Q: What does r2SCAN shifted to the HSE06 gap give for Li3HF2 [P3m1, #156]?
A: The refractive index extrapolated to infinite wavelength is 1.44, the electronic part of the relative permittivity (εel) is 2.08, the real refractive index (589 nm) is 1.46, the long-wavelength birefringence is 0.026, the birefringence Δn at 589 nm is 0.031 and the Vd is 42.

Task: estimate the r2SCAN+U result for CrSnGeO6 [P42nm].
Answer: m* of holes parallel to the (001) plane 2.4 m_0 and hole effective mass along the c axis 3.7 m_0

Q: What does r²SCAN give for dinickel silicide [Cmcm, #63]?
A: The spectral width of the indefinite-permittivity range is 0.00 eV and the ⟨ε2^inter⟩ (800–2500 nm) is 42.

Q: What does r2SCAN+rVV10 give for Sr3Y3MgS8 [R-3m, #166]?
A: The computed Eg is 0.00 eV.

Task: estimate the r²SCAN result for K6Ti2O7 [P2_1/c, #14].
Answer: Vzz(Ti) 3.23 ×10²¹ V/m², ηQ(Ti) 0.26, absolute value of the nuclear quadrupole coupling constant of titanium 19.3 MHz and highest Ti NQR frequency 4.11 MHz

Task: estimate the r²SCAN result for Y3AsP2 [P-3m1, #164].
Answer: occupied P 3p band centre relative to EF -2.28 eV

Task: estimate the r²SCAN result for Y2Ni3PtIn2 [P3m1].
Answer: interband ε2 at 3 eV 7.5 and interband ε2 at 5 eV 7.4

Q: What does r²SCAN give for RhIr2Te6 [C2/m, #12]?
A: The L* is 76, the a* value is -1, the yellowness (b*) is -3 and the metric chroma C*ab is 3.

Q: What does r²SCAN give for Sr2Rh4AuSn3 [P-4m2]?
A: The V/N is 21.8 Å³/atom.

Task: estimate the r²SCAN result for RhCu2 [Cm, #8].
Answer: average Rh Bader charge -0.26 e and average Cu Bader charge 0.13 e

Task: estimate the r2SCAN+rVV10 result for Sr2GeI6 [R-3m, #166].
Answer: computed min. direct gap (incl. SOC) 2.10 eV

Task: estimate the r²SCAN result for SmPuN2Br [P2_1/m, #11].
Answer: ΔE to next VB (same spin) 0.00 eV

Q: What does r²SCAN give for Mg4Ag5Sn [P4/mmm, #123]?
A: The 4d orbital population per Ag atom (occupied states) is 9.9, the occupied Ag 4d band centre relative to EF is -5.39 eV, the 5s orbital population per Sn atom (occupied states) is 1.7, the occupied Sn 5s band centre relative to EF is -7.03 eV, the 5p orbital population per Sn atom (occupied states) is 3.1 and the occupied Sn 5p band centre relative to EF is -3.41 eV.

Task: estimate the r2SCAN+rVV10 result for SrTeBr6 [C2/m, #12].
Answer: average Sr Bader charge 1.60 e, average Te Bader charge 1.47 e and average Br Bader charge -0.51 e

Task: estimate the r²SCAN result for YbAl2Si2O8 [P-3c1, #165].
Answer: plasma frequency 0.73 eV, vF,rms 1.55 ×10⁵ m/s, resistivity–mean free path product (ρλ) 370 ×10⁻¹⁶ Ω m², ħω_p,min 0.70 eV, largest principal plasma frequency 0.74 eV and resistivity–mean free path product along the best axis 349 ×10⁻¹⁶ Ω m²

Q: What does r²SCAN give for SmMn2Ge2 [I4/mmm, #139]?
A: The ρλ along the worst axis is 39.9 ×10⁻¹⁶ Ω m².